Simulation summary

Crystal & Space group & Case & Theory & Remark & Result & observed \\
\hline
Sc-Zr-Ru compound Sc$_{5}$ZrRu$_{6}$ & Immm & - & DFT-PBEsol & without LO-TO splitting & highest phonon wavenumber at q = 0 (without LO–TO splitting) 286 cm⁻¹ & - \\
SnGe$_{2}$Si$_{5}$ & Amm2 & Pb replacing Sn, 1 in 4 & HISS+SOC & - & calculated width of the largest electronic gap close to E$_{F}$ 0.357 eV; calculated highest occupied to lowest unoccupied eigenvalue gap 0.357 eV & - \\
HfZrTi$_{2}$N$_{4}$ (hafnium zirconium titanium nitride) & R$\bar{3}$m & - & DFT-PBEsol & - & calculated VBM–CBM gap 0.00 eV & - \\
Fe-Ir-Rh compound FeIr$_{2}$Rh & I4/mmm & - & TM & - & average DOS within approximately ±0.2 eV of the Fermi level 0.895 states/eV per atom; average Fermi velocity 3.984 10⁵ m/s; degree of spin polarisation around E$_{F}$ -2.30 %; max. atomic spin moment m$_{s}$ 2.836 μ_B & - \\
Ru-Co compound RuCo$_{6}$ & R$\bar{3}$m & - & DFT-PBEsol & - & average DOS within approximately ±0.4 eV of the Fermi level 1.264 states/eV per atom; degree of spin polarisation around E$_{F}$ -41.59 %; max. atomic spin moment m$_{s}$ 1.686 μ_B & - \\
Ta8Ag & I4/mmm & (100) surface, 9.6 Å film & r2SCAN+SOC & - & E$_{vac}$ − E$_{F}$ 3.89 eV & - \\
V$_{3}$Te (vanadium telluride) & Pm$\bar{3}$n & I replacing Te, 1 in 8 & r2SCAN+SOC & - & substitutional energy 2.19 eV & - \\
wurtsalt ZnZrN2 & P3m1 & Ge substituting for N (6-fold site), 1 in 18 & MS-B86bl & - & total spin moment per cell 0.999 μ_B; max. atomic spin moment m$_{s}$ 0.281 μ_B & - \\
Hf3Ni4As4 & P1 & - & DFT-HSE06 & - & average DOS within approximately ±0.4 eV of the Fermi level 0.162 states/eV per atom & - \\
K$_{2}$CuVSe$_{4}$ (potassium copper vanadium selenide) & Fddd & (100) facet, 5.5 Å film & DFT-r2SCAN & - & max. atomic spin moment m$_{s}$ 1.958 μ_B & - \\
rock-salt CrN & - & Si replacing Cr, 1 in 16 & DFT-PBEsol & not the ground state & average DOS within approximately ±0.4 eV of the Fermi level 0.895 states/eV per atom; degree of spin polarisation around E$_{F}$ 49.09 %; max. atomic spin moment m$_{s}$ 1.772 μ_B & - \\
Th-Pt compound Th$_{3}$Pt$_{4}$ & R$\bar{3}$ & neutral Pt vacancy (site 3 of 3), 28-atom cell & MS-PBEl & - & average DOS within approximately ±0.4 eV of the Fermi level 0.684 states/eV per atom & - \\
ramsdellite TiO$_{2}$ & - & Te replacing Ti, 1 in 16 & vdW-DF3-opt2 & - & calculated width of the largest electronic gap close to E$_{F}$ 1.926 eV; calculated highest occupied to lowest unoccupied eigenvalue gap 1.926 eV & undoped TiO2 (phase not stated): band gap = 3.2 eV (bulk) \\
Sn$_{2}$Ti$_{2}$SSe$_{7}$ & Cm & - & r2SCAN+D3(BJ) & - & formation energy from the elements -0.83 eV per atom & - \\
GaTaO$_{4}$ (gallium tantalum oxide) & C2/m & (001) facet, 19.1 Å film & DFT-HSE06 & - & average nearest-neighbor distance ⟨d$_{NN}$⟩ 1.882 angstrom; slab thickness d between the centres of the outermost atoms 17.54 angstrom; shortest interatomic distance d$_{min}$ 1.787 angstrom & - \\
SrAu$_{3}$Ge (strontium gold germanide) & C2/m & neutral Ge vacancy, 30-atom cell, from the pure elements & vdW-DF3-opt2 & doubtful: it includes the strain energy of another functional's geometry & defect formation energy 1.23 eV & - \\
Sr$_{8}$Sb$_{5}$S & I$\bar{4}$ & neutral interstitial Sr, 28-atom cell & r2SCAN+SOC & - & average DOS within approximately ±0.4 eV of the Fermi level 0.005 states/eV per atom & - \\
HfV6P4 & P-6m2 & neutral V-on-P antisite (9-fold site), 33-atom cell, from the pure elements & DFT-PBEsol & - & defect formation energy 4.55 eV & - \\
CoNi2Al2 & I4/mmm & (001) surface, 14.4 Å film & r2SCAN+rVV10 & - & average DOS within approximately ±0.2 eV of the Fermi level 0.590 states/eV per atom & - \\
Cd$_{4}$MgSe$_{2}$Te$_{3}$(010) slab & Cm & 6.7 Å film & PBEsol+D3(BJ) & - & ionization potential (IP) 5.41 eV & - \\
AlInCu$_{2}$S$_{2}$Se$_{2}$ & P1 & Pb replacing In, 1 in 4 & DFT-r2SCAN & - & lattice parameter a 5.562 angstrom; unit cell dimension b 5.578 angstrom; cell length c 6.801 angstrom; average nearest-neighbor distance at the 4-coordinate dopant site 2.752 angstrom; volume change per atom 1.615 % & - \\
ScZr3In3 & - & (0001) film, about 12 Å thick (on the ordered crystal's own axes), with Cd for the outermost In & DFT-PBEsol & - & E$_{vac}$ − E$_{F}$ 3.99 eV & - \\
Mg5SSe4 & Immm & (010) surface, 5.4 Å film & PET-OMat-S (machine-learned potential) & - & surface formation energy 0.26 J/m2 & - \\
InGaSTe & R3m & sheet, 3 layers & HISS & - & calculated VBM–CBM gap 1.42 eV & - \\